With DD-RSH-CAM, we obtain for a niobium-for-aluminum substitution in luzonite Ga0.75Al0.25As (alloy with an ordered atomic arrangement) (remark: less sure for a partly filled d or f shell) a transition level above valence band (+1/0) of 0.39 eV and a transition level below conduction band (+1/0) of 1.51 eV.
With r2SCAN+rVV10 with HSE06 band edges + a polaron self-interaction correction, we obtain for a phosphorus-for-cadmium substitution in cadmium telluride (remark: spin-orbit coupling matters here, and is left out) a transition level above valence band (+1/0) of 1.02 eV and a transition level below conduction band (+1/0) of 0.55 eV.
With DD-r2SCAN, we obtain for Al on Si's site next to a vacancy of O in Si2N2O (space group Cmc21) (in its lowest form at each charge) (remark: not checked against measurements) a transition level above valence band (+1/-1) of 2.98 eV, a pressure coefficient of the transition level's height above the valence band (+1/-1) of -22 meV/GPa and a pressure coefficient of the transition level's depth below the conduction band (+1/-1) of 85 meV/GPa.
Calculations on Ni on Ga's site in CuAu-ordered GaAlAs2 (space group P-4m2) (an ordered alloy) with r2SCAN with HSE06 band edges (remark: less sure for a partly filled d or f shell; a charge may not be stable; this method missed its lab check) yield a transition level above valence band (-1/-2) of 1.59 eV and a transition level below conduction band (-1/-2) of 0.26 eV.
Calculations on a bismuth-for-strontium substitution in cubic perovskite strontium titanium oxide with r2SCAN with HSE06 band edges + a hydrogenic model with r2SCAN's band mass (remark: spin-orbit coupling matters here, and is left out; the host's gap is unsure) yield a transition level above valence band (+1/0) of 3.33 eV and a transition level below conduction band (+1/0) of 0.00 eV.
With DD-RSH-CAM, we obtain for interstitial Ti in ZrSiO4 (space group I41/amd) (remark: a lower state may be missing; less sure for a partly filled d or f shell; the carriers may be the host's own; a charge may not be stable; this method missed its lab check) a transition level above valence band (0/-2) of 7.12 eV and a transition level below conduction band (0/-2) of 0.88 eV.
Calculations on a lithium-for-gallium substitution in ordered Ga0.125Al0.875N (space group Cm) (alloy with an ordered atomic arrangement) with DD-RSH-CAM yield a transition level above valence band (-1/-2) of 2.47 eV and a transition level below conduction band (-1/-2) of 3.52 eV.
Calculations on a gold-for-titanium substitution in tetragonal lead titanium oxide (space group P4mm) with DD-RSH-CAM (remark: spin-orbit coupling matters here, and is left out; less sure for a partly filled d or f shell; a charge may not be stable) yield a transition level above valence band (+1/0) of 0.10 eV and a transition level below conduction band (+1/0) of 3.76 eV.
Calculations on a germanium divacancy in zinc blende Si0.5Ge0.5 (alloy with ordered site occupancy, spin-only moment 1 μ_B at charge state -1, 0 μ_B at charge state -2) with DD-r2SCAN (remark: the same atoms are lower as another defect) yield a transition level above valence band (-1/-2) of 0.64 eV and a transition level below conduction band (-1/-2) of 0.46 eV.
Calculations on a phosphorus-for-selenium substitution in ordered Mg0.25Zn0.75Se (space group P-43m) (alloy with an ordered atomic arrangement) with DD-RSH-CAM (remark: a charge may not be stable; an unsure finite-size correction; this method missed its lab check) yield a transition level above valence band (+5/+3) of 0.01 eV and a transition level below conduction band (+5/+3) of 3.36 eV.
Calculations on Ir_i in amorphous AlN (lowest-energy site per supercell, averaged over supercells) with PBEsol on r2SCAN geometries (remark: not checked against measurements; a learned potential made the glass) yield a transition level above valence band (+1/0) of 0.81 eV and a transition level above valence band (0/-1) of 1.24 eV.
Calculations on a gallium-for-zirconium substitution in baddeleyite (zirconium oxide) (μ_tot(q = +2) = 3 μB, μ_tot(q = +1) = 2 μB) with DD-r2SCAN (remark: the same atoms are lower as another defect; the host itself traps this carrier about as well) yield a transition level above valence band (+2/+1) of 0.70 eV and a transition level below conduction band (+2/+1) of 5.31 eV.
Calculations on Se on Si's site next to Sn on Si's site in diamond cubic Si (space group Fd-3m) (in its lowest form at each charge) with HSE06 yield a transition level above valence band (+2/+1) of 0.59 eV, a pressure coefficient of the transition level's height above the valence band (+2/+1) of -4 meV/GPa and a pressure coefficient of the transition level's depth below the conduction band (+2/+1) of -14 meV/GPa.
Calculations on a tin-for-lanthanum substitution in hexagonal lanthanum(III) oxide (space group P-3m1) (spin-polarized, total moment 0 μB at charge state -1 and 1 μB at charge state -2, not the lowest-energy structure but a metastable one at charge state -1) with DD-r2SCAN (remark: one charge is never the lowest (negative U); the host itself traps this carrier about as well) yield a transition level above valence band (-1/-2) of 5.47 eV and a transition level below conduction band (-1/-2) of 0.56 eV.
Calculations on a pair made of an interstitial hydrogen atom and a missing oxygen atom in m-hafnium dioxide (on O bonded to 4 Hf at 2.20 Å on average, magnetization 0 μB per cell at charge -1 and 1 μB per cell at charge -2) with r2SCAN (remark: this method missed its lab check) yield a transition level above valence band (-1/-2) of 4.58 eV and a transition level below conduction band (-1/-2) of 0.01 eV.
With r2SCAN, we obtain for a chromium-for-germanium substitution in rutile germanium oxide (space group P4_2/mnm) (most favourable atomic arrangement for each defect charge) (remark: not checked against measurements) a transition level above valence band (0/-1) of 1.13 eV, a pressure coefficient of the transition level's height above the valence band (0/-1) of 18 meV/GPa and a pressure coefficient of the transition level's depth below the conduction band (0/-1) of 33 meV/GPa.
With PBEsol on r2SCAN geometries, we obtain for Co_i in amorphous Si4O5N2 (lowest-energy site per supercell, averaged over supercells) (remark: not checked against measurements; a learned potential made the glass) a transition level above valence band (+2/+1) of 0.46 eV.
With HSE06, we obtain for an interstitial gold atom in aluminum antimonide (remark: a lower state may be missing; spin-orbit coupling matters here, and is left out; less sure for a partly filled d or f shell; this method missed its lab check) a transition level above valence band (+1/-1) of 1.00 eV and a transition level below conduction band (+1/-1) of 0.75 eV.
Calculations on a chromium-for-cerium substitution in fluorite cerium(IV) oxide with r2SCAN with HSE06 band edges (remark: a charge may not be stable; less sure for a partly filled d or f shell; r2SCAN misplaces the host's 4f levels; the host's gap may be too narrow; this method missed its lab check) yield a transition level above valence band (+2/0) of 1.97 eV and a transition level below conduction band (+2/0) of 1.66 eV.
With HSE06, we obtain for a double Cl substitution at adjacent upper and lower S sites of an isolated 2H-WS2 monolayer (remark: such values missed their lab check) a transition level above valence band (+2/+1) of 0.45 eV, a transition level below conduction band (+2/+1) of 1.92 eV, a transition level relative to the vacuum level (+2/+1) of -5.67 eV, a transition level above valence band (+1/0) of 1.32 eV, a transition level below conduction band (+1/0) of 1.04 eV and a transition level relative to the vacuum level (+1/0) of -4.80 eV.
Calculations on an antimony-for-hafnium substitution in hafnium orthosilicate (space group I4_1/amd) (μ_tot(q = -2) = 1 μB, μ_tot(q = -3) = 0 μB) with r2SCAN (remark: one charge is never the lowest (negative U); this method missed its lab check) yield a transition level above valence band (-2/-3) of 5.61 eV and a transition level below conduction band (-2/-3) of 0.39 eV.
Calculations on F on O's site in wurtzite BeO (space group P63mc) (net spin 0 μB at charge -1 and 1 μB at charge -2) with r2SCAN (remark: one charge is never the lowest (negative U); one charge would lose its carrier to a band; this method missed its lab check) yield a transition level above valence band (-1/-2) of 8.58 eV and a transition level below conduction band (-1/-2) of -0.02 eV.
Calculations on antisite sulfur on the zinc sublattice in zinc blende ZnS (μ_tot(q = 0) = 0 μB, μ_tot(q = -1) = 1 μB) with HISS (remark: this method missed its lab check) yield a transition level above valence band (0/-1) of 2.20 eV and a transition level below conduction band (0/-1) of 1.72 eV.
With HSE06, we obtain for Mg on Ti's site in anatase TiO2 (space group I41/amd) (net spin 1 μB at charge -1 and 0 μB at charge -2) (remark: one charge is never the lowest (negative U)) a transition level above valence band (-1/-2) of 0.96 eV and a transition level below conduction band (-1/-2) of 2.72 eV.